Simulation summary

Crystal; Space group; Case; Functional; Remark; Formation energy [eV/atom]; experiment
trigonal Au-Cu-Ga compound AuCu₉Ga₂; P3m1; -; AM05; doubtful: it includes the strain energy of another functional's geometry; 0.07; -
EuGe2-type BaSi₂; -; -; WC; -; -0.49; BaSi2 (Pnma): formation enthalpy = -36.6 kcal/mol, or -0.529 eV/atom (298 K)
monoclinic InLiP₂O₆; C2; -; MACE-MPA-0+D3(BJ) (machine-learned potential); -; -2.01; -
trigonal strontium zinc antimonide (SrZn₂Sb₂); P3̄m1; -; DFT (r2SCAN); -; -0.60; -
rhombohedral ordered PbHf₀.₅Ti₀.₅O₃; R3m; -; rSCAN; doubtful: it includes the strain energy of another functional's geometry; -2.74; -
monoclinic scandium cobalt germanide (Sc₂CoGe₂); C2/m; -; DFT-PBE; -; -0.75; -
BiSbTe2; P3m1; -; PBE+D3(BJ); -; -0.17; -
hexagonal zirconium copper phosphide (ZrCuP); P6̄2m; -; PW91; doubtful: it includes the strain energy of another functional's geometry; -0.78; -
ScInO3; C2/m; -; DFT-PBEsol; -; -2.58; -
trigonal ordered Ga₀.₅In₀.₂₅Al₀.₂₅P; P3m1; P3m1 order with 10% unlike pairs; PET-OMat-S (machine-learned potential); -; -0.40; -
tetragonal CSi₉; I4̄m2; -; MACE-MPA-0 (machine-learned potential); -; 0.15; -
rhombohedral ordered MgTi₀.₅Hf₀.₅O₃; R3; -; LAK; -; -3.42; -
tetragonal barium scandium niobium oxide (Ba₂ScNbO₆); P4/mmm; -; DFT-PBEsol; -; -3.16; -
trigonal ordered Ga₀.₅Al₀.₅N; P3m1; P3m1 order with 17% unlike pairs; PBE+D3; -; -0.94; -
rhombohedral Zr₃Ge₃N₈; R3̄m; -; DFT (r2SCAN); -; -0.73; -
MnZnTe2; R-3m; -; DFT-PBE; -; -0.18; -